First-principles data

formula; space group; functional; remark; CBM effective mass [m_0]
NaBiOTe; P4/nmm; HISS+SOC; -; 0.20
Sr2PbS3; P-3m1, no. 164; DFT-r2SCAN; -; 0.35
SrMgS2O8; R-3; DFT-PBEsol; -; 0.48
InB4NP4; R3m, no. 160; SG4; doubtful: the gap is so narrow that the bands may be inverted; 0.37
CdZn7Te8; P3m1, no. 156; LDA+U; -; 0.08
GaBAl4N6; Cm, no. 8; r²SCAN+D3(BJ)-ATM; -; 0.38
CsKNa2C4; Pmm2, no. 25; rMS-RPBEl; -; 1.12
Rb2CdF2Cl2; I4/mmm; DFT-r2SCAN; -; 0.49
MgHg2Se2Te; Imm2, no. 44; DFT-r2SCAN; -; 0.05
Al4N3P; Cm, no. 8; DFT-r2SCAN; -; 0.28
Sr2AuN; R-3m; DFT-PBEsol; doubtful; 0.14
BaO3; Aea2; DFT-PBEsol; doubtful: two programs disagree under PBEsol; 1.29
Cs2PoCl6; Fm-3m; rMS-RPBEl; -; 1.14
NaLaTi2O6; R3, no. 146; DFT-HSE06; -; 0.88
CaIn2O4; Fd-3m, no. 227; MS0; -; 0.31
Cd3Zn3Se5Te; P3m1, no. 156; PBEsol+D3; -; 0.08